Simulation summary

At the r2SCAN ΔSCF on r2SCAN+rVV10 geometries level, an I atom (bonded to 3 Ru of the surface) of reacted TiI4 (split into I3Ti (on Ru) and I (on Ru)) on bare Ru(0001) (coverage 0.99 per nm²) (remark: not checked against measurements; other products may be lower) shows a core-level I 3d5/2 binding-energy shift (relative to I bonded to Ti in gaseous titanium tetraiodide, after adding the adsorbate-free surface's work function) of -1.08 eV, an initial-state part of the I 3d5/2 shift (relative to I bonded to Ti in gaseous titanium tetraiodide, after adding the adsorbate-free surface's work function) of 1.29 eV and a final-state (screening) part of the I 3d5/2 shift (relative to I bonded to Ti in gaseous titanium tetraiodide, after adding the adsorbate-free surface's work function) of -2.37 eV.